Calculated properties

## Ta6Pt7 in R-3m
PBEsol results
N(E) within ~0.4 eV of EF: 0.768 states/eV per atom
modulus of rigidity (Hill average): 84.90 GPa
E_Hill: 230.5 GPa
elastic constant C11: 481.4 GPa
elastic constant C12: 192.3 GPa
elastic constant C13: 149.4 GPa

## Cr3Rh13 in Amm2
WC results
N(E) within ~0.4 eV of EF: 1.149 states/eV per atom
near-EF spin polarization: 11.48 %
largest single-site spin moment (m_max): 1.559 Bohr magnetons